AlGa₅N₅As [P-6m2, no. 187] / HSE06+D3(BJ) / theoretical bandgap: 0.76 eV
Li₂RaGeSe₄ [I-42m, no. 121] / DD-r2SCANH / theoretical bandgap: 2.94 eV
zircon-type hafnium orthosilicate, uniaxial [001] strain of +1%, laterally clamped / DFT-HSE06 / theoretical bandgap: 7.18 eV; vs experimental value: unstrained HfSiO4 (amorphous): band gap 6.0 eV
YV₂O₆ [C2/m, no. 12] / DFT-PBEsol / magnetic moment per atom: 0.11 μB/atom
AuAlS₂ [R3m, no. 160] / DFT-HSE06 / theoretical bandgap: 2.16 eV
PdInSn [R3m] / DFT-r2SCAN / volume per atom: 21.7 Å3/atom
Sc₃Cu₂Zn [P4/mmm, no. 123] / DFT-HSE06 / volume per atom: 17.9 Å3/atom
silver(I) phosphate [P-43n, no. 218] / DFT-HSE06 / theoretical minimum vertical band gap: 1.933 eV / median optical excitation energy: 10.61 eV
HfZn₃AlGa₂ [P1, no. 1] / DFT-r2SCAN / theoretical bandgap: 0.00 eV
LaAuO₃ [Pm-3m, no. 221] / DFT-r2SCAN / mean density of states in a window of roughly ±0.2 eV centred on E_F: 0.148 states/eV per atom
LaRu₃Ni₂ [P6/mmm, no. 191] / DFT-HSE06 / theoretical bandgap: 0.00 eV
NaNi₂In₂ [C2/m, no. 12] / PET-OMat-S (machine-learned potential) / VRH shear modulus G: 18.07 GPa / Hill Young's modulus E_H: 48.47 GPa / VRH Poisson's ratio: 0.341 / longitudinal sound velocity v_l (polycrystalline): 3.524 km/s / polycrystalline transverse sound velocity: 1.729 km/s / Debye temperature from elastic wave velocities: 211.8 K
Ga₂AlN₃ [C222, no. 21] / PET-OMat-S (machine-learned potential) / volume per atom: 11.4 Å3/atom
silicon dioxide [P2₁, no. 4], strained +1.5% in shear between [100] and [010] / non-SCC DFTB (tight binding) / strain energy per atom: 0.267 meV atom⁻¹ / shear stress: 0.412 GPa
MgTi2O4 [Fd-3m] / LAK / mean density of states in a window of roughly ±0.4 eV centred on E_F: 0.600 states/eV per atom
Cs₃Rb₂CuBiSb [R3m, no. 160], under an applied pressure of 6 GPa / DFT-HSE06 / relative volume variation: -22.57 %